Relaxed structures from a DFT study of interstitial B at the Si core of the basal 90° Shockley partial in SiC (P63mc)

They can include metastable forms and reference structures, such as a clean host or a free molecule. Learned potentials proposed many of the starting structures, and made any amorphous part.

The host after the guest has left (448 C and 448 Si atoms), relaxed in r2SCAN:
896
Lattice="19.5527 -20.1928 -1.5565 17.7566 20.1928 1.5522 0 0 12.3107" pbc="T T T"
Si 8.975 -2.389 -0.185
C 8.892 -5.506 -0.065
C 17.58 -17.969 -0.017
Si 19.37 -17.344 -0.011
C 19.454 -15.45 -0.012
Si 15.936 -14.801 -0.013
Si 21.242 -14.824 -0.013
C 15.969 -12.91 -0.013
C 21.284 -12.92 -0.014
Si 14.203 -12.283 -0.016
Si 19.511 -12.29 -0.013
Si 24.854 -12.309 -0.02
C 14.205 -10.408 -0.016
C 19.522 -10.396 -0.013
C 24.869 -10.396 -0.015
Si 12.429 -9.795 -0.018
Si 17.743 -9.769 -0.013
Si 23.089 -9.752 -0.012
Si 28.438 -9.766 -0.017
C 12.413 -7.92 -0.022
C 17.723 -7.875 -0.012
C 23.086 -7.836 -0.009
C 28.452 -7.837 -0.01
Si 8.885 -7.355 -0.038
Si 14.172 -7.287 -0.014
Si 19.491 -7.242 -0.01
Si 24.876 -7.191 -0.007
Si 30.251 -7.228 -0.01
C 14.131 -5.409 -0.009
C 19.437 -5.351 -0.007
C 24.852 -5.265 -0.001
C 30.289 -5.325 -0.006
Si 10.646 -4.89 -0.02
Si 5.413 -4.814 -0.022
Si 15.874 -4.751 -0.006
Si 21.199 -4.707 -0.007
Si 32.107 -4.71 -0.006
Si 26.679 -4.604 0.029
C 10.653 -3.058 -0.009
C 5.495 -2.927 -0.019
C 15.77 -2.859 0.002
C 21.069 -2.809 -0.007
C 32.209 -2.808 -0.006
Si 13.985 -2.256 0.004
Si 3.795 -2.239 0.01
Si 19.242 -2.193 -0.002
Si 30.442 -2.14 -0.011
Si 24.308 -1.997 -0.012
C 13.778 -0.368 0.029
C 19.027 -0.31 0.006
C 36.014 -0.308 -0.007
C 4.059 -0.346 0.071
Si 5.934 0.242 0.122
Si 11.986 0.227 0.071
Si 27.122 0.518 0.58
Si 9.403 0.202 1.201
C 8.074 -3.029 1.362
C 8.964 2.094 1.413
C 20.235 -17.981 1.532
C 22.12 -15.465 1.528
C 16.808 -15.435 1.525
Si 23.919 -14.851 1.521
Si 18.585 -14.81 1.526
C 13.325 -12.886 1.525
C 18.624 -12.913 1.525
C 23.954 -12.938 1.521
Si 16.856 -12.285 1.524
Si 22.179 -12.294 1.524
C 11.549 -10.413 1.521
C 16.861 -10.4 1.525
C 22.194 -10.391 1.526
C 27.543 -10.41 1.523
Si 9.773 -9.809 1.518
Si 15.084 -9.781 1.524
Si 20.41 -9.762 1.527
Si 25.765 -9.755 1.525
C 9.767 -7.944 1.508
C 15.064 -7.897 1.523
C 20.396 -7.86 1.529
C 25.771 -7.83 1.53
Si 11.531 -7.328 1.523
Si 16.825 -7.26 1.528
Si 22.172 -7.224 1.529
Si 27.562 -7.198 1.533
C 6.26 -5.457 1.514
C 11.51 -5.467 1.528
C 16.773 -5.373 1.532
C 22.124 -5.324 1.531
Si 8.032 -4.879 1.456
Si 13.242 -4.79 1.529
Si 18.525 -4.727 1.534
Si 23.901 -4.679 1.527
Si 29.415 -4.685 1.541
C 2.896 -2.872 1.541
C 13.166 -2.899 1.542
C 18.405 -2.833 1.54
C 23.766 -2.776 1.54
C 29.521 -2.79 1.546
Si 6.375 -2.359 1.526
Si 11.395 -2.313 1.526
Si 16.601 -2.217 1.545
Si 21.882 -2.153 1.544
Si 33.148 -2.182 1.535
C 1.351 -0.318 1.55
C 21.665 -0.278 1.534
C 33.382 -0.29 1.513
Si 19.866 0.337 1.545
Si 35.175 0.331 1.529
Si 29.97 0.387 1.543
Si 25.028 0.559 1.484
C 19.71 2.226 1.543
Si 5.181 2.796 1.544
Si 10.749 2.755 1.516
Si 16.145 2.821 1.548
Si 21.453 2.876 1.543
Si 31.858 2.886 1.542
C 5.248 4.698 1.535
C 10.685 4.658 1.531
C 16.063 4.711 1.543
C 21.387 4.756 1.543
C 31.919 4.772 1.541
Si 7.055 5.307 1.508
Si 12.467 5.313 1.54
Si 17.833 5.356 1.543
Si 23.141 5.408 1.544
Si 28.42 5.45 1.539
C 7.078 7.23 1.526
C 12.444 7.223 1.541
C 17.796 7.25 1.542
C 23.115 7.285 1.541
C 28.424 7.316 1.536
Si 10.655 7.85 1.538
Si 16.013 7.867 1.543
Si 21.34 7.888 1.541
Si 26.649 7.913 1.537
C 10.662 9.767 1.542
C 16.009 9.761 1.544
C 21.329 9.765 1.54
C 26.645 9.775 1.532
Si 14.233 10.396 1.544
Si 19.56 10.395 1.542
Si 24.868 10.382 1.536
C 24.868 12.249 1.533
C 14.258 12.302 1.548
C 19.575 12.285 1.544
Si 16.047 12.925 1.547
Si 21.351 12.897 1.541
C 16.106 14.819 1.55
C 21.394 14.779 1.542
Si 17.901 15.447 1.55
C 27.585 -5.282 1.553
C 11.152 -0.423 1.592
C 16.379 -0.332 1.564
Si 3.156 0.302 1.567
Si 14.56 0.283 1.586
C 3.354 2.194 1.55
C 14.375 2.176 1.551
C 30.087 2.278 1.555
C 24.877 2.41 1.557
Si 26.641 2.996 1.588
C 26.655 4.849 1.562
C 18.015 17.343 1.556
Si 16.268 17.99 1.553
Si 27.79 -2.085 1.671
C 6.746 -0.523 1.758
C 28.224 -0.253 1.811
C 8.277 -0.529 2.472
Si 8.809 -2.359 2.905
Si 8.884 -7.342 3.043
C 8.881 -5.481 3.018
Si 10.62 -4.834 3.048
C 26.572 -2.692 3.028
Si 24.672 -2.093 3.049
C 24.332 -0.231 3.031
C 30.842 -0.249 3.043
Si 7.939 2.718 2.972
C 7.952 4.641 3.026
C 17.583 -17.966 3.065
Si 19.37 -17.342 3.069
C 19.454 -15.448 3.066
Si 15.951 -14.784 3.065
Si 21.241 -14.822 3.065
C 15.978 -12.899 3.065
C 21.283 -12.919 3.064
Si 14.209 -12.28 3.064
Si 19.511 -12.289 3.065
Si 24.856 -12.311 3.058
C 14.208 -10.407 3.063
C 19.522 -10.396 3.066
C 24.869 -10.397 3.063
Si 12.432 -9.798 3.06
Si 17.742 -9.769 3.065
Si 23.087 -9.755 3.066
Si 28.438 -9.766 3.065
C 12.419 -7.929 3.057
C 17.722 -7.875 3.067
C 23.081 -7.842 3.068
C 28.452 -7.838 3.075
Si 14.174 -7.288 3.062
Si 19.491 -7.243 3.069
Si 24.864 -7.198 3.067
Si 30.247 -7.217 3.081
C 14.134 -5.41 3.064
C 19.437 -5.351 3.071
C 24.838 -5.282 3.065
C 30.283 -5.3 3.094
Si 5.413 -4.819 3.064
Si 15.873 -4.749 3.071
Si 21.201 -4.708 3.073
Si 32.108 -4.706 3.08
Si 26.633 -4.628 3.063
C 5.5 -2.941 3.072
C 10.576 -2.939 3.056
C 15.766 -2.856 3.08
C 21.072 -2.813 3.081
C 32.212 -2.811 3.087
Si 13.975 -2.25 3.087
Si 3.79 -2.249 3.081
Si 19.249 -2.194 3.081
Si 30.455 -2.108 3.094
C 13.691 -0.368 3.142
C 3.974 -0.35 3.111
C 19.035 -0.313 3.082
C 36.019 -0.305 3.077
Si 5.767 0.24 3.146
Si 0.514 0.32 3.094
Si 17.235 0.312 3.091
Si 22.512 0.368 3.069
Si 32.585 0.357 3.064
C 6.067 2.131 3.067
C 11.657 2.118 3.087
C 17.061 2.204 3.084
C 22.332 2.254 3.085
C 32.719 2.251 3.074
C 27.525 2.379 3.126
Si 2.488 2.83 3.092
Si 13.447 2.781 3.091
Si 18.815 2.846 3.083
Si 24.046 2.946 3.104
Si 34.49 2.868 3.075
Si 29.279 2.998 3.084
C 13.373 4.679 3.081
C 18.735 4.731 3.081
C 24.017 4.814 3.097
C 29.298 4.849 3.075
Si 9.757 5.277 3.065
Si 15.154 5.333 3.083
Si 20.495 5.376 3.083
Si 31.069 5.432 3.078
Si 25.771 5.457 3.09
C 9.758 7.205 3.075
C 15.122 7.236 3.082
C 20.46 7.264 3.081
C 25.764 7.32 3.079
Si 7.979 7.861 3.069
Si 13.334 7.855 3.082
Si 18.682 7.878 3.081
Si 23.989 7.907 3.08
Si 29.309 7.916 3.076
C 13.336 9.76 3.084
C 18.673 9.764 3.081
C 23.982 9.772 3.076
Si 11.559 10.409 3.084
Si 16.901 10.396 3.082
Si 22.211 10.391 3.079
C 11.58 12.328 3.092
C 16.924 12.294 3.085
C 22.219 12.271 3.079
Si 13.378 12.94 3.088
Si 18.705 12.916 3.084
Si 23.993 12.867 3.071
C 13.43 14.839 3.092
C 18.761 14.805 3.087
Si 20.545 15.426 3.084
Si 15.238 15.46 3.091
C 15.352 17.357 3.094
Si 18.92 17.977 3.095
Si 11.815 0.217 3.188
Si 27.897 0.578 3.462
Si 8.339 0.212 4.293
C 8.06 -3.009 4.495
Si 29.99 0.542 4.506
C 8.793 2.08 4.503
C 20.23 -17.979 4.609
Si 22.037 -17.359 4.612
C 22.118 -15.464 4.604
C 16.807 -15.436 4.604
Si 18.584 -14.811 4.606
Si 23.918 -14.849 4.597
C 13.324 -12.889 4.603
C 18.624 -12.914 4.605
C 23.954 -12.937 4.597
Si 16.857 -12.284 4.605
Si 22.179 -12.295 4.602
C 11.55 -10.412 4.599
C 16.861 -10.4 4.605
C 22.193 -10.393 4.604
C 27.541 -10.411 4.6
Si 9.774 -9.81 4.595
Si 15.084 -9.779 4.603
Si 20.41 -9.761 4.605
Si 25.764 -9.753 4.602
C 9.767 -7.946 4.582
C 15.064 -7.894 4.603
C 20.396 -7.859 4.607
C 25.766 -7.827 4.606
Si 11.53 -7.326 4.587
Si 16.825 -7.259 4.606
Si 22.173 -7.221 4.608
Si 27.553 -7.18 4.61
C 6.261 -5.463 4.596
C 11.509 -5.461 4.581
C 16.773 -5.373 4.61
C 22.13 -5.322 4.609
C 27.544 -5.243 4.617
Si 8.024 -4.87 4.555
Si 13.248 -4.802 4.603
Si 18.526 -4.727 4.612
Si 23.909 -4.664 4.608
Si 29.352 -4.606 4.611
C 2.899 -2.866 4.622
C 13.18 -2.921 4.614
C 18.407 -2.835 4.617
C 23.812 -2.762 4.596
C 29.351 -2.624 4.605
Si 11.414 -2.367 4.626
Si 6.379 -2.3 4.608
Si 16.605 -2.218 4.619
Si 21.949 -2.162 4.613
Si 33.154 -2.178 4.616
Si 27.38 -2.05 4.642
C 1.364 -0.318 4.645
C 16.395 -0.333 4.626
C 21.682 -0.288 4.605
C 33.393 -0.288 4.61
Si 14.587 0.285 4.642
Si 19.881 0.331 4.617
Si 35.178 0.335 4.618
Si 25.077 0.397 4.614
C 3.367 2.189 4.635
C 14.391 2.178 4.624
C 19.708 2.222 4.622
C 24.945 2.295 4.622
C 30.151 2.396 4.611
Si 10.679 2.683 4.599
Si 5.201 2.782 4.628
Si 16.154 2.824 4.623
Si 21.451 2.867 4.626
Si 31.9 2.935 4.614
Si 26.655 3.002 4.637
C 10.652 4.617 4.611
C 5.255 4.688 4.615
C 16.067 4.713 4.62
C 21.385 4.753 4.622
C 31.943 4.808 4.615
C 26.651 4.856 4.624
Si 7.062 5.293 4.588
Si 12.45 5.293 4.617
Si 17.836 5.356 4.621
Si 23.132 5.42 4.627
Si 28.421 5.453 4.621
C 7.08 7.222 4.604
C 12.435 7.212 4.618
C 17.798 7.251 4.62
C 23.11 7.295 4.621
C 28.423 7.32 4.616
Si 10.653 7.85 4.615
Si 16.014 7.867 4.62
Si 21.337 7.892 4.62
Si 26.648 7.92 4.616
C 10.661 9.766 4.621
C 16.01 9.761 4.621
C 21.327 9.768 4.618
C 26.644 9.778 4.61
Si 14.234 10.398 4.622
Si 19.558 10.396 4.62
Si 24.868 10.386 4.614
C 14.26 12.304 4.626
C 19.575 12.285 4.622
C 24.869 12.256 4.61
Si 16.049 12.925 4.625
Si 21.35 12.897 4.619
C 16.108 14.819 4.628
C 21.393 14.778 4.621
Si 17.903 15.448 4.628
C 18.019 17.345 4.634
Si 16.272 17.991 4.633
C 6.594 -0.403 4.688
C 26.837 -0.238 4.687
Si 3.182 0.297 4.669
C 11.021 -0.537 4.836
C 9.481 -0.557 5.513
Si 8.975 -2.389 5.97
C 17.574 -17.969 6.146
Si 19.366 -17.345 6.149
C 19.452 -15.451 6.146
Si 15.936 -14.8 6.141
Si 21.241 -14.825 6.145
C 15.97 -12.909 6.142
C 21.284 -12.921 6.143
Si 14.205 -12.281 6.142
Si 19.511 -12.29 6.144
Si 24.854 -12.309 6.136
C 14.205 -10.406 6.141
C 19.522 -10.397 6.144
C 24.868 -10.395 6.141
Si 12.429 -9.795 6.139
Si 17.743 -9.769 6.144
Si 23.086 -9.754 6.143
Si 28.436 -9.761 6.139
C 12.413 -7.92 6.135
C 17.723 -7.875 6.145
C 23.08 -7.842 6.146
C 28.448 -7.83 6.146
Si 8.885 -7.355 6.118
Si 14.172 -7.287 6.142
Si 19.492 -7.242 6.147
Si 24.863 -7.196 6.146
Si 30.243 -7.209 6.139
C 8.892 -5.506 6.091
C 14.131 -5.409 6.146
C 19.439 -5.351 6.149
C 30.272 -5.29 6.136
Si 10.646 -4.89 6.135
Si 5.413 -4.814 6.134
Si 15.874 -4.751 6.149
Si 21.204 -4.704 6.149
Si 32.096 -4.695 6.145
C 10.653 -3.059 6.146
C 5.495 -2.927 6.136
C 21.085 -2.81 6.148
C 32.184 -2.793 6.138
Si 30.404 -2.099 6.13
C 30.718 -0.219 6.08
Si 32.527 0.366 6.124
C 11.684 2.119 6.142
Si 7.95 2.722 6.091
C 7.956 4.644 6.126
Si 9.757 5.28 6.145
Si 7.978 7.861 6.147
C 24.835 -5.286 6.151
Si 26.626 -4.617 6.174
C 15.77 -2.86 6.157
C 26.563 -2.693 6.203
Si 13.985 -2.257 6.159
Si 3.796 -2.239 6.167
Si 19.262 -2.196 6.153
Si 24.642 -2.098 6.169
C 13.778 -0.369 6.184
C 4.058 -0.346 6.228
C 19.037 -0.313 6.158
C 24.26 -0.253 6.161
C 36.013 -0.306 6.16
Si 11.986 0.227 6.226
Si 0.502 0.321 6.173
Si 17.228 0.31 6.168
Si 22.505 0.351 6.16
C 6.098 2.14 6.184
C 17.058 2.203 6.164
C 22.339 2.246 6.156
C 32.71 2.253 6.151
C 27.51 2.407 6.161
Si 13.459 2.792 6.154
Si 18.815 2.842 6.162
Si 24.062 2.925 6.159
Si 34.486 2.866 6.157
Si 29.269 2.963 6.15
C 13.378 4.686 6.156
C 18.734 4.729 6.16
C 24.022 4.802 6.153
C 29.294 4.832 6.157
Si 15.156 5.336 6.157
Si 20.496 5.373 6.161
Si 31.064 5.426 6.154
Si 25.77 5.463 6.159
C 9.758 7.207 6.152
C 15.123 7.237 6.158
C 20.461 7.262 6.159
C 25.763 7.325 6.154
Si 13.334 7.855 6.156
Si 18.682 7.877 6.16
Si 23.989 7.909 6.158
Si 29.31 7.918 6.155
C 13.337 9.76 6.159
C 18.674 9.764 6.16
C 23.982 9.774 6.154
Si 11.56 10.408 6.16
Si 16.902 10.396 6.161
Si 22.211 10.391 6.157
C 11.583 12.325 6.167
C 16.925 12.294 6.163
C 22.219 12.27 6.157
Si 13.379 12.941 6.166
Si 18.705 12.916 6.162
Si 23.993 12.865 6.151
C 13.433 14.839 6.171
C 18.762 14.806 6.165
Si 20.546 15.429 6.163
Si 15.239 15.46 6.168
C 15.355 17.357 6.172
Si 18.923 17.979 6.177
Si 5.934 0.243 6.278
Si 27.176 0.584 6.328
Si 9.403 0.202 7.357
C 8.074 -3.03 7.518
Si 8.032 -4.879 7.612
C 28.205 -0.231 7.559
Si 29.928 0.399 7.643
C 8.964 2.094 7.568
C 20.231 -17.982 7.689
C 22.119 -15.466 7.685
C 16.798 -15.441 7.682
Si 23.919 -14.851 7.677
Si 18.578 -14.814 7.683
C 13.325 -12.893 7.68
C 18.621 -12.916 7.682
C 23.954 -12.938 7.677
Si 16.852 -12.29 7.682
Si 22.179 -12.295 7.681
C 11.55 -10.415 7.679
C 16.86 -10.404 7.682
C 22.194 -10.392 7.683
C 27.542 -10.409 7.677
Si 9.774 -9.812 7.675
Si 15.084 -9.782 7.681
Si 20.41 -9.762 7.683
Si 25.764 -9.751 7.681
C 9.767 -7.946 7.664
C 15.065 -7.898 7.68
C 20.396 -7.861 7.685
C 25.768 -7.826 7.685
Si 11.531 -7.329 7.679
Si 16.825 -7.26 7.684
Si 22.172 -7.223 7.685
Si 27.556 -7.182 7.69
C 6.26 -5.458 7.67
C 11.51 -5.467 7.683
C 16.773 -5.374 7.687
C 22.126 -5.328 7.689
C 27.565 -5.259 7.698
Si 13.242 -4.79 7.684
Si 18.527 -4.727 7.688
Si 23.902 -4.669 7.689
Si 29.396 -4.657 7.691
C 2.896 -2.872 7.697
C 13.166 -2.899 7.697
C 18.407 -2.834 7.69
C 23.783 -2.783 7.692
C 29.47 -2.759 7.687
Si 6.376 -2.359 7.681
Si 11.395 -2.313 7.681
Si 16.603 -2.217 7.697
Si 21.942 -2.164 7.688
Si 33.131 -2.179 7.683
Si 27.685 -2.059 7.664
C 11.152 -0.424 7.747
C 1.35 -0.318 7.709
C 16.38 -0.333 7.715
C 21.664 -0.291 7.692
C 33.348 -0.286 7.678
Si 3.155 0.302 7.724
Si 14.561 0.283 7.739
Si 19.878 0.33 7.696
Si 35.156 0.332 7.692
Si 25.177 0.526 7.69
C 3.353 2.194 7.707
C 14.375 2.176 7.706
C 19.715 2.222 7.699
C 30.086 2.287 7.682
C 24.915 2.387 7.704
Si 5.181 2.796 7.7
Si 10.748 2.755 7.671
Si 16.145 2.821 7.702
Si 21.463 2.864 7.698
Si 31.854 2.889 7.687
Si 26.645 3.047 7.695
C 5.248 4.698 7.691
C 10.685 4.658 7.686
C 16.062 4.711 7.698
C 21.39 4.75 7.699
C 31.92 4.775 7.692
C 26.653 4.887 7.696
Si 7.055 5.307 7.664
Si 12.466 5.313 7.695
Si 17.833 5.355 7.698
Si 23.144 5.403 7.701
Si 28.426 5.457 7.696
C 7.077 7.229 7.682
C 12.443 7.223 7.696
C 17.796 7.25 7.698
C 23.117 7.283 7.697
C 28.428 7.322 7.694
Si 10.654 7.851 7.693
Si 16.012 7.867 7.698
Si 21.341 7.887 7.697
Si 26.65 7.912 7.697
C 10.659 9.768 7.697
C 16.01 9.761 7.699
C 21.33 9.765 7.696
C 26.644 9.775 7.689
Si 14.234 10.397 7.7
Si 19.56 10.395 7.698
Si 24.869 10.382 7.692
C 24.868 12.25 7.688
C 14.26 12.302 7.703
C 19.576 12.285 7.7
Si 16.048 12.925 7.703
Si 21.351 12.898 7.697
C 16.107 14.819 7.706
C 21.395 14.78 7.698
Si 17.901 15.447 7.706
C 18.016 17.344 7.712
Si 16.269 17.992 7.711
C 6.747 -0.524 7.914
C 8.278 -0.529 8.628
Si 27.322 0.58 8.998
Si 8.81 -2.359 9.061
Si 7.94 2.718 9.127
C 17.568 -17.971 9.22
Si 19.362 -17.345 9.224
C 19.449 -15.451 9.222
Si 15.932 -14.803 9.221
Si 21.238 -14.824 9.221
C 15.969 -12.913 9.221
C 21.282 -12.92 9.22
Si 14.203 -12.287 9.221
Si 19.509 -12.291 9.221
Si 24.856 -12.31 9.213
C 14.206 -10.412 9.22
C 19.522 -10.397 9.222
C 24.87 -10.396 9.219
Si 12.432 -9.801 9.216
Si 17.742 -9.771 9.221
Si 23.089 -9.752 9.221
Si 28.437 -9.763 9.218
C 12.42 -7.931 9.213
C 17.722 -7.877 9.223
C 23.086 -7.837 9.224
C 28.45 -7.834 9.225
Si 8.885 -7.343 9.198
Si 14.174 -7.288 9.217
Si 19.491 -7.243 9.224
Si 24.871 -7.187 9.225
Si 30.248 -7.219 9.226
C 8.881 -5.482 9.174
C 14.134 -5.41 9.219
C 19.437 -5.352 9.228
C 24.851 -5.265 9.23
C 30.284 -5.312 9.233
Si 5.414 -4.82 9.219
Si 10.62 -4.835 9.204
Si 15.873 -4.749 9.226
Si 21.202 -4.709 9.226
Si 32.103 -4.707 9.227
Si 26.652 -4.588 9.231
C 5.501 -2.942 9.228
C 10.576 -2.939 9.211
C 15.767 -2.856 9.234
C 21.069 -2.815 9.22
C 32.202 -2.809 9.229
C 26.616 -2.63 9.21
Si 3.79 -2.249 9.236
Si 13.976 -2.25 9.241
Si 19.248 -2.194 9.228
Si 24.673 -2.088 9.198
Si 30.433 -2.128 9.225
C 19.029 -0.313 9.231
C 24.282 -0.268 9.198
C 36.007 -0.306 9.234
C 30.723 -0.248 9.208
Si 17.233 0.312 9.242
Si 22.508 0.348 9.223
Si 32.512 0.353 9.222
C 6.068 2.131 9.223
C 11.657 2.118 9.242
C 17.06 2.204 9.238
C 22.342 2.243 9.239
C 32.687 2.243 9.231
C 27.515 2.426 9.199
Si 2.486 2.83 9.248
Si 13.447 2.78 9.245
Si 18.814 2.846 9.234
Si 24.068 2.923 9.249
Si 34.469 2.861 9.234
Si 29.259 2.958 9.22
C 7.953 4.641 9.181
C 13.373 4.679 9.236
C 18.734 4.732 9.235
C 24.025 4.799 9.25
C 29.3 4.828 9.23
Si 9.757 5.277 9.22
Si 15.153 5.333 9.238
Si 20.495 5.376 9.234
Si 31.062 5.421 9.232
C 9.757 7.206 9.23
C 15.121 7.236 9.237
C 20.46 7.263 9.235
C 25.768 7.308 9.241
Si 7.978 7.862 9.224
Si 13.333 7.856 9.237
Si 18.682 7.878 9.236
Si 23.993 7.902 9.236
Si 29.31 7.912 9.234
C 13.335 9.762 9.238
C 18.674 9.764 9.237
C 23.984 9.769 9.232
Si 11.558 10.412 9.235
Si 16.902 10.396 9.238
Si 22.213 10.389 9.234
C 11.578 12.333 9.237
C 16.925 12.294 9.24
C 22.22 12.269 9.234
Si 13.375 12.944 9.239
Si 18.705 12.916 9.239
Si 23.993 12.866 9.227
C 13.425 14.843 9.24
C 18.761 14.805 9.242
Si 20.545 15.426 9.24
Si 15.233 15.463 9.242
C 15.341 17.362 9.244
C 3.976 -0.351 9.266
C 13.692 -0.368 9.296
Si 5.767 0.239 9.302
Si 11.815 0.217 9.343
Si 0.507 0.319 9.251
Si 25.78 5.439 9.251
Si 18.92 17.978 9.251
C 28.145 -0.154 10.442
Si 8.339 0.212 10.449
Si 27.706 -1.917 10.598
Si 9.774 -9.812 10.749
C 9.768 -7.948 10.736
Si 11.53 -7.326 10.742
C 11.509 -5.461 10.736
Si 8.024 -4.87 10.71
C 8.06 -3.009 10.651
C 23.791 -2.772 10.743
Si 25.186 0.388 10.706
Si 29.863 0.43 10.731
C 8.794 2.08 10.658
Si 7.062 5.294 10.743
C 20.23 -17.98 10.761
Si 22.036 -17.36 10.765
C 22.118 -15.464 10.758
C 16.799 -15.443 10.76
Si 18.579 -14.814 10.76
Si 23.918 -14.849 10.751
C 13.319 -12.903 10.759
C 18.621 -12.917 10.76
C 23.954 -12.937 10.752
Si 16.852 -12.29 10.759
Si 22.179 -12.294 10.757
C 11.55 -10.417 10.754
C 16.86 -10.403 10.759
C 22.195 -10.39 10.759
C 27.542 -10.411 10.754
Si 15.084 -9.781 10.757
Si 20.411 -9.761 10.76
Si 25.765 -9.752 10.758
C 15.064 -7.895 10.758
C 20.398 -7.859 10.762
C 25.77 -7.824 10.763
Si 16.824 -7.26 10.761
Si 22.175 -7.221 10.763
Si 27.555 -7.181 10.766
C 6.261 -5.464 10.751
C 16.772 -5.373 10.765
C 22.132 -5.32 10.767
C 27.567 -5.244 10.768
Si 13.248 -4.801 10.758
Si 18.524 -4.727 10.765
Si 23.913 -4.673 10.77
Si 29.388 -4.655 10.775
C 2.898 -2.867 10.776
C 13.181 -2.921 10.769
C 18.404 -2.834 10.769
C 29.449 -2.751 10.787
Si 11.414 -2.367 10.781
Si 6.38 -2.3 10.764
Si 16.602 -2.217 10.773
Si 21.888 -2.15 10.751
Si 33.145 -2.184 10.764
C 6.595 -0.404 10.843
C 1.365 -0.319 10.797
C 16.393 -0.332 10.781
C 21.644 -0.283 10.759
C 33.355 -0.292 10.761
Si 3.183 0.297 10.823
Si 14.586 0.285 10.796
Si 19.857 0.336 10.768
Si 35.156 0.331 10.77
C 3.368 2.188 10.79
C 14.39 2.178 10.779
C 19.705 2.225 10.774
C 24.951 2.283 10.778
C 30.069 2.3 10.772
Si 10.679 2.683 10.754
Si 5.201 2.782 10.783
Si 16.153 2.824 10.777
Si 21.449 2.873 10.765
Si 26.674 2.931 10.79
Si 31.84 2.89 10.77
C 10.652 4.618 10.766
C 5.255 4.688 10.77
C 16.067 4.713 10.775
C 21.385 4.756 10.773
C 26.665 4.809 10.789
C 31.917 4.774 10.772
Si 12.45 5.293 10.772
Si 17.835 5.357 10.774
Si 23.136 5.417 10.774
Si 28.424 5.428 10.776
C 7.08 7.222 10.759
C 12.435 7.212 10.773
C 17.798 7.251 10.775
C 23.111 7.291 10.774
C 28.425 7.303 10.772
Si 10.653 7.851 10.77
Si 16.014 7.868 10.775
Si 21.338 7.89 10.774
Si 26.652 7.908 10.774
C 10.661 9.768 10.773
C 16.01 9.762 10.776
C 21.328 9.767 10.773
C 26.646 9.77 10.767
Si 14.234 10.399 10.776
Si 19.559 10.395 10.775
Si 24.871 10.382 10.769
C 14.258 12.305 10.778
C 19.575 12.285 10.777
C 24.87 12.253 10.765
Si 16.047 12.926 10.778
Si 21.35 12.896 10.775
C 16.105 14.82 10.781
C 21.394 14.777 10.776
Si 17.9 15.448 10.782
C 18.014 17.346 10.788
Si 16.264 17.991 10.786
C 11.022 -0.537 10.991
C 26.874 -0.366 11.336
C 9.481 -0.557 11.668
Si 7.951 2.722 12.246
C 30.694 -0.253 12.277
C 24.216 -0.192 12.268
Si 0.502 0.32 12.322
Si 17.221 0.312 12.326
Si 22.448 0.392 12.288
Si 32.514 0.352 12.294
C 6.098 2.14 12.339
C 11.684 2.119 12.297
C 17.056 2.204 12.319
C 32.687 2.241 12.307
C 22.326 2.267 12.306
Si 13.459 2.792 12.309
Si 18.812 2.846 12.315
Si 24.058 2.937 12.298
Si 29.238 2.913 12.331
Si 34.472 2.859 12.31
C 7.956 4.644 12.281
C 13.378 4.686 12.311
C 18.734 4.731 12.314
C 24.022 4.806 12.305
C 29.283 4.795 12.319
Si 9.758 5.281 12.3
Si 15.157 5.336 12.312
Si 20.494 5.376 12.313
Si 25.782 5.433 12.317
Si 31.052 5.406 12.312
C 9.759 7.208 12.307
C 15.123 7.237 12.313
C 20.46 7.263 12.313
C 25.768 7.304 12.312
Si 7.979 7.862 12.301
Si 13.335 7.855 12.311
Si 18.682 7.878 12.314
Si 23.993 7.901 12.311
Si 29.308 7.911 12.308
C 13.337 9.759 12.313
C 18.673 9.764 12.314
C 23.985 9.768 12.309
Si 11.561 10.406 12.314
Si 16.901 10.396 12.315
Si 22.213 10.388 12.312
C 11.584 12.32 12.318
C 16.923 12.294 12.317
C 22.22 12.268 12.312
Si 13.378 12.939 12.319
Si 18.705 12.916 12.316
Si 23.994 12.863 12.306
C 13.432 14.838 12.321
C 18.76 14.806 12.319
Si 20.545 15.428 12.318
Si 15.237 15.46 12.321
C 15.35 17.358 12.324
Si 18.921 17.978 12.33
C 27.486 2.313 12.388
